DFT results

r²SCAN run on underdense amorphous InGaZnO4 of density 5.53 g/cm³, O atom (bonded to 1 In and 2 Ga; 2.79 Å from the defect) at interstitial H (charge -1; as a hydroxyl; nearest metals Zn at 2.5 Å, Ga at 2.6 Å, In at 2.7 Å, Zn at 2.8 Å and Ga at 3.0 Å) (remark: not checked against measurements; a learned potential made the glass; the structure isn't a minimum in HSE06; metals trap two of the electrons, and in HSE06 such forms are almost never as stable as charge +1; includes a lasting rearrangement of the glass; without the cell's charged background, about 0.2 eV higher per unit of positive charge; with the core hole its sign may differ) finished: O 1s binding energy shift in the initial-state approximation, relative to the O mean in the pristine film = 0.44 eV, change in the atom's initial-state O 1s binding energy on introducing the defect = 0.18 eV